Simulation summary

Task: estimate the GW (G₀W₀@HSE06) result for Na2Mg2SbAs in P4/nmm (2 + 2 superlattice).
Answer: calculated E_g 2.0 eV

Task: estimate the r2SCAN meta-GGA result for cubic antiperovskite La₃AlN.
Answer: atomic volume 27 Å^3/atom

Task: estimate the HSE06 hybrid DFT result for ordered GeS₀.₂Se₀.₄Te₀.₄ in R3m (ε_biax = +1% in the (0001) plane).
Answer: calculated minimum direct band gap 0.845 eV, strain energy 1.477 meV atom⁻¹ and mean in-plane stress (negative in compression) 0.968 GPa

Q: What does evGW0@r²SCAN give for ordered MgSe₀.₂₅Te₀.₇₅ in R3m (ε_biax = -1.6% in the (0001) plane)?
A: The calculated minimum direct band gap is 3.595 eV.

Q: What does BEEF-vdW give for ordered Cs₀.₅Rb₁.₅PtH₂ in Amm2?
A: The atomic volume is 26 Å^3/atom.

Task: estimate the r²SCAN+rVV10 result for Zr₂AuGa in Cmmm.
Answer: density of electronic states g(E) within roughly 0.2 eV on either side of the Fermi level 0.720 states/eV per atom and average band velocity magnitude at E_F 4.632 10⁵ m/s

Task: estimate the PET-OMAD-S+D3(BJ) (machine-learned potential) result for AuPS₂ in Cm.
Answer: lowest optical phonon frequency at Γ (imaginary shown as negative) 79.97 1/cm

Task: estimate the DFT (PBEsol) result for Na₃Au₂Br in P4/mmm.
Answer: B_0 29 GPa